DFT results

- Cd2Fe2OF6 [Fd-3m]: PBE+U maximum atom-resolved spin moment 3.780 μB